{"formula": "clean Ru(0001)", "case": "reaction HfCp(NMe2)3 → C11H22HfN3* + H* (by C-H scission; HfCp(NMe2)3 = (cyclopentadienyl)tris(dimethylamido)hafnium) at a full inhibitor layer of acetic acid (bound by AcOH → C2H3O2* + ½ H2; 7.6 per nm²), less one molecule per cell,, 1.57 nm² cell", "xc": "r²SCAN+rVV10", "reacting C-H distance at the transition state [Å]": 2.01, "reacting H-Ru distance at the transition state [Å]": 1.70, "reacting C-Ru distance at the transition state [Å]": 3.65}
{"formula": "clean W(110)", "case": "reaction HfCp(NMe2)3 → C11H22HfN3* + H* (by C-H scission; HfCp(NMe2)3 = (cyclopentadienyl)tris(dimethylamido)hafnium) at a full inhibitor layer of C6H6 (bound by C6H6 → C6H5* + ½ H2; 2.7 per nm²), less one molecule per cell,, 1.48 nm² cell", "xc": "r²SCAN+rVV10", "reacting C-H distance at the transition state [Å]": 1.42, "reacting H-W distance at the transition state [Å]": 1.85, "reacting C-W distance at the transition state [Å]": 2.29}
{"formula": "clean Mo(110)", "case": "reaction Mo(PhEt)2 → C16H19Mo* + H* (by C-H scission; Mo(PhEt)2 = bis(ethylbenzene)molybdenum) at a full inhibitor layer of pyridine (bound by pyridine → C5H4N* + ½ H2; 4.6 per nm²), less one molecule per cell,, 1.54 nm² cell", "xc": "r²SCAN+rVV10", "remark": "a spectator ligand has slipped on or left its metal", "reacting C-H distance at the transition state [Å]": 1.48, "reacting H-Mo distance at the transition state [Å]": 1.85, "reacting C-Mo distance at the transition state [Å]": 2.33}
{"formula": "bare Co(0001)", "case": "reaction Ru(EtCp)2 → C14H17Ru* + H* (by C-H scission; Ru(EtCp)2 = bis(ethylcyclopentadienyl)ruthenium) at a full inhibitor layer of (dimethylamino)trimethylsilane (bound by SiMe3(NMe2) → SiC5H14N* + ½ H2; 2.0 per nm²), less one molecule per cell,, 1.47 nm² cell", "xc": "r²SCAN+rVV10", "reacting C-H distance at the transition state [Å]": 1.43, "reacting H-Co distance at the transition state [Å]": 1.52, "reacting C-Co distance at the transition state [Å]": 2.60}
{"formula": "clean Cu(111)", "case": "reaction HfCp(NMe2)3 → C11H22HfN3* + H* (by C-H scission; HfCp(NMe2)3 = (cyclopentadienyl)tris(dimethylamido)hafnium) at a full inhibitor layer of 1,2,4-triazole (bound by triazole → C2H2N3* + ½ H2; 5.4 per nm²), less one molecule per cell,, 1.48 nm² cell", "xc": "r²SCAN+rVV10", "remark": "the inhibitors move aside, over an unknown barrier", "reacting C-H distance at the transition state [Å]": 1.57, "reacting H-Cu distance at the transition state [Å]": 1.95, "reacting C-Cu distance at the transition state [Å]": 2.88}